DFT results

Ta2CSe2 (#164) by r²SCAN+rVV10 => D_calc 10.22 g/cm³, E_hull (compound itself excluded from the hull) -68 meV per atom, cohesive energy (E_coh) 6.88 eV per atom, DOS at EF 0.16 per eV per atom
Be2TeSe (I-42d) by HSE06+D3 => V/N 18.7 Å3/atom
CaTbAl4 intermetallic (#216), H interstitial defect by DFT (r2SCAN) (remark: 4f moments left out) => H–host binding energy for a single guest atom -0.07 eV, V(host + one H atom) − V(host) 2.9 Å3, change in total magnetic moment of the cell on adding one H atom 0.00 Bohr magnetons
Rb3MoO5H (#5) by DFT (r2SCAN) => V/N 18.9 Å3/atom
Ge2TeSeS2 (#5) by r²SCAN+rVV10 => net magnetization 0.00 Bohr magnetons per atom
TbAlCH(10-17) (#166) by DFT (r2SCAN) => specific surface energy 1.55 J/m^2
Mg2GeO4 (Fd-3m), N on O's site by r²SCAN, against HSE06's band edges => donor level below the CBM 3.49 eV, dopant acceptor ionisation energy (Ea − Ev) 3.16 eV, deepest defect transition level, from the nearer of the VBM and CBM 2.06 eV
Pt2CuZn intermetallic (#139) by DFT (r2SCAN) => D_calc 15.63 g/cm³, E_hull (compound itself excluded from the hull) -12 meV per atom, cohesive energy (E_coh) 4.60 eV per atom, DOS at EF 0.33 per eV per atom